Calculated properties

Within B3PW91, Cs3MnH5 (I4/mcm) is found to have a calculated largest gap near E$_F$ of 3.631 eV, a calculated electronic gap between occupied and empty levels of 3.631 eV and a maximum spin magnetic moment on a single atom of 4.381 Bohr magnetons.
Manganese substituting for chromium in a sheet of chromium(III) iodide (1 in 8) was studied in HSE06 hybrid DFT, where its calculated largest gap near E$_F$ equals 1.550 eV, its calculated electronic gap between occupied and empty levels equals 0.352 eV, its total magnetic moment per cell equals 25 Bohr magnetons and its maximum spin magnetic moment on a single atom equals 4.389 Bohr magnetons.
Silver substituting for magnesium in CaMgTi$_2$O$_6$ (R3, No. 146) (1 in 4) was studied in HLE17, where its calculated largest gap near E$_F$ equals 2.627 eV and its calculated electronic gap between occupied and empty levels equals 0.000 eV.
Within DD-r2SCANH, HgO (P3221) is found to have a calculated largest gap near E$_F$ of 3.144 eV and a calculated electronic gap between occupied and empty levels of 3.144 eV. As measured, HgO (Pnma) has a band gap of 2.19 eV (photoconductivity).
Bi substituting for Mg in MgAl2O4 (Cmcm) (1 in 10) was studied in HLE17, where its calculated largest gap near E$_F$ equals 4.882 eV and its calculated electronic gap between occupied and empty levels equals 0.000 eV.
Potassium substituting for lithium in cation-ordered rock-salt trilithium niobate (1 in 12) was studied in DFT (PBEsol), where its calculated largest gap near E$_F$ equals 4.113 eV and its calculated electronic gap between occupied and empty levels equals 4.113 eV.
Arsenic substituting for aluminum in rock-salt aluminium nitride (1 in 27) was studied in DD-r2SCANH, where its calculated largest gap near E$_F$ equals 5.150 eV and its calculated electronic gap between occupied and empty levels equals 5.150 eV. When undoped AlN (phase not stated) is measured, the band gap is 6.28 eV (5 K, direct, optical absorption).
Within rVV10, chlorine substituting for sulfur (site 3 of 4) in PbSn$_3$S$_4$ (Pm, No. 6) (1 in 16) is found to have a calculated largest gap near E$_F$ of 0.646 eV and a calculated electronic gap between occupied and empty levels of 0.000 eV.
Within HSE06 hybrid DFT, lead substituting for aluminum (site 3 of 3) in ZnAl$_6$SnN$_8$ (P$\bar{4}$2m, No. 111) (1 in 12) (remark: doubtful: the k-mesh, or the interpolation on it, may be too coarse) is found to have a calculated largest gap near E$_F$ of 1.592 eV, a total magnetic moment per cell of 0.500 Bohr magnetons and a maximum spin magnetic moment on a single atom of 0.084 Bohr magnetons.
Al2SSe2 (I41md) was studied in HSE06 hybrid DFT, where its calculated largest gap near E$_F$ equals 3.617 eV and its calculated electronic gap between occupied and empty levels equals 3.617 eV.
Phosphorus substituting for nitrogen (site 2 of 2) in Y$_5$ScN$_6$ (C2/m, No. 12) (1 in 24) was studied in r2SCAN meta-GGA, where its calculated largest gap near E$_F$ equals 0.404 eV and its calculated electronic gap between occupied and empty levels equals 0.404 eV.
CdAl2SnO6 (R3) was studied in r2SCAN+D3(BJ)-ATM, where its calculated largest gap near E$_F$ equals 2.939 eV and its calculated electronic gap between occupied and empty levels equals 2.939 eV.
A neutral barium vacancy defect (next to 3 S and 3 Se) in Ba$_4$SSe$_3$ (R$\bar{3}$m, No. 166) (32-atom cell) was studied in HSE06 hybrid DFT, where its calculated largest gap near E$_F$ equals 2.728 eV, its calculated electronic gap between occupied and empty levels equals 0.000 eV, its total magnetic moment per cell equals 2 Bohr magnetons and its maximum spin magnetic moment on a single atom equals 0.355 Bohr magnetons.
Sc$_2$BiSbTe$_6$ (P1, No. 1) was studied in r2SCAN+D3(BJ), where its calculated largest gap near E$_F$ equals 0.986 eV and its calculated electronic gap between occupied and empty levels equals 0.986 eV.
Silicon substituting for phosphorus in MgMn$_2$P$_2$O$_8$F$_2$ (P$\bar{1}$, No. 2) (1 in 4) was studied in PBEsol0, where its calculated largest gap near E$_F$ equals 3.466 eV, its calculated electronic gap between occupied and empty levels equals 3.466 eV, its total magnetic moment per cell equals 1 Bohr magnetons and its maximum spin magnetic moment on a single atom equals 3.421 Bohr magnetons.
A neutral Zn vacancy (site 1 of 6) in MgCdZn6O8 (Pm) (32-atom cell) was studied in HSE06 hybrid DFT, where its calculated largest gap near E$_F$ equals 1.484 eV, its calculated electronic gap between occupied and empty levels equals 0.356 eV, its total magnetic moment per cell equals 2 Bohr magnetons and its maximum spin magnetic moment on a single atom equals 0.510 Bohr magnetons.